{"compound": "oxidation of Ge(SiH3)2(OH)–SiH3 (SiGe model cluster) at the Ge–Si bond by CH3COOOH(aq)", "system": "3 extra explicit H2O, [etchant] = 1 M, multistep oxidation pathway", "method": "ωB97M-V/SMD//B3LYP-D4", "remark": "this method missed its lab check; the vibrations don't confirm a saddle; ωB97M-V's barriers for Ge and SiGe are far above those from measured etch rates", "ΔG‡(25 °C, largest rise from reactants or any earlier minimum) [kJ mol⁻¹]": 72.3, "log10 of the pseudo-first-order Eyring rate constant per bond in s⁻¹ at 25 °C and 1 mol/L etchant": 0.1, "per-bond log_10(k_TST/L mol⁻¹ s⁻¹) at 25 °C in the dilute limit": 0.1}